{"compound": "monoclinic Al2PAs", "space_group": "Cm", "system": "(0 1 0)-oriented surface, 7.9 Å thick film", "method": "r2SCAN", "ionization potential (IP) [eV]": 5.84}
{"compound": "rutile ZnF2", "system": "(1 1 0)-oriented surface, 6.7 Å thick film", "method": "WC", "E_surf [J m⁻²]": 0.50}
{"compound": "SrNb3O6", "space_group": "R3m", "method": "PBEsol", "V/N [Å3/atom]": 11.8}
{"compound": "ZnCr2O4", "space_group": "I41/amd", "system": "F substituting for O, 1 in 16", "method": "PBE", "a-axis length [angstrom]": 6.008, "unit cell dimension c [angstrom]": 8.330, "⟨d⟩ from the doped site to its 4 NNs [angstrom]": 2.172, "volume change per atom [%]": 1.694}
{"compound": "CsCl-type AlRu", "system": "(1 1 0)-oriented surface, 6.4 Å thick film", "method": "PBE", "N(E) within ~0.2 eV of E_F [states/eV per atom]": 0.986}
{"compound": "RbWN2F", "space_group": "P4/mmm", "method": "PBE", "N(E) within ~0.4 eV of E_F [states/eV per atom]": 0.346}
{"compound": "monoclinic NiNaO2", "system": "N_O, x_N = 25%", "method": "HSE03", "total spin moment per cell [μB]": 1, "highest spin moment of any atom [μB]": 0.899}
{"compound": "HfZrRu2", "space_group": "Fm-3m", "method": "WC", "remark": "doubtful: it includes the strain energy of another functional's geometry", "E_mix (ref. ZrRu and HfRu, both Pm-3m) [meV/atom]": 0.733}
{"compound": "rhombohedral Al4P3Sb", "space_group": "R3m", "method": "PBEsol", "a-axis length [angstrom]": 3.978, "unit cell dimension c [angstrom]": 39.22}
{"compound": "tetragonal In2PAs", "space_group": "P-4m2", "system": "neutral In_i, supercell size: 32 atoms", "method": "revPBE", "computed occupied-unoccupied gap [eV]": 0.000}
{"compound": "orthorhombic AgLi3NaCl3Br2", "space_group": "Imm2", "method": "PET-MAD-S 1.6 (machine-learned potential)", "heat of formation [eV atom⁻¹]": -1.69}
{"compound": "rhombohedral HfZn2GeO6", "space_group": "R3", "system": "germanium-site vanadium, substitution level 1/4", "method": "PBEsol", "ΔE_sub [eV]": -1.46}